Calculated properties

r²SCAN predicts that Li12UN6 (R-3, No. 148) has an electric field gradient Vzz at U of -3.47 ×10²¹ V/m², a quadrupole asymmetry parameter for uranium of 0.00, an electric field gradient Vzz at N of 1.28 ×10²¹ V/m², a quadrupole asymmetry parameter for nitrogen of 0.29, a magnitude of CQ(N) of 0.634 MHz and a highest nuclear quadrupole resonance frequency of nitrogen of 0.521 MHz.
r²SCAN gives LiNdTiO4 (P4/nmm) a CBM effective mass of 0.92 m₀.
r²SCAN gives SrYIn (P4/nmm, No. 129) a nearest-neighbour bond length d(Y–In) of 3.14 Å and a nearest-neighbour bond length d(Sr–In) of 3.36 Å.
r²SCAN predicts that LiCe3Pa3S8 (R-3m, No. 166) has a density of states at the Fermi level with spin-orbit coupling of 0.36 per eV per atom.
r²SCAN predicts that ThAg2 (P6/mmm, No. 191) has a mean Bader charge on thorium atoms of 1.42 e and a mean Bader charge on silver atoms of -0.71 e.
r²SCAN gives Ba2LuO3Br (P4/nmm, No. 129) a conduction-band density-of-states effective mass of 0.83 m₀, an effective conduction band density of states (300 K) of 1.9e+19 cm^-3, an energy separation between the two lowest conduction bands of 0.60 eV, a valence-band hole effective mass of 1.9 m₀, a hole density-of-states effective mass of 4.8 m₀ and an effective density of states in the valence band at 300 K of 2.7e+20 cm^-3.
r²SCAN predicts that Sr2Cu3GaSn4 (P-4m2) has a N(EF) of 0.37 per eV per atom.
r2SCAN+rVV10 predicts that CsBiGeCl6 (P312, No. 149) has a nearest-neighbour bond length d(Ge–Cl) of 2.67 Å, a nearest-neighbour bond length d(Bi–Cl) of 2.72 Å and a nearest-neighbour bond length d(Cs–Cl) of 3.43 Å.
r²SCAN predicts that AmB4O8 (C2/c, No. 15) has a magnitude of the spin contribution to the americium magnetic moment in the presence of SOC of 4.64 μ_B and a total spin mag. moment incl. SO coupling of 4.86 μB per formula unit.
r2SCAN+rVV10 predicts that Ba2LaInTe4 (P2/m) has a calculated spin-orbit-corrected direct band-gap energy of 0.72 eV.
r²SCAN gives La2PdInO6 (P2_1/c, No. 14) an E_f of -2.4 eV/atom.
r2SCAN shifted to the HSE06 gap predicts that Ba2PuO5(OH) (P1, No. 1) has a lowest photon energy with direct absorption coefficient α_dir ≥ 1 μm⁻¹ of 3.23 eV, a calculated onset–gap separation (E_onset − E_gap) of 0.05 eV, a lowest photon energy with direct absorption coefficient α_dir ≥ 10 μm⁻¹ of 3.52 eV, an absorption coefficient at 589 nm from direct transitions of 0.00 per μm and a photovoltaic efficiency limit of a 0.5 μm film from direct optical transitions of 2.6 %.